DFT results

r²SCAN+U predicts that CoNiMg₃₀O₃₂ (space group P4/mmm) has a Mg–O nearest-neighbor distance of 2.08 Å, a Ni–O nearest-neighbor distance of 2.11 Å and a Co–O nearest-neighbor distance of 2.13 Å.

r2SCAN gives VRbOF₄ (space group P2₁/c) a V–O nearest-neighbor distance of 1.57 Å, a V–F nearest-neighbor distance of 1.80 Å and a Rb–F nearest-neighbor distance of 2.82 Å.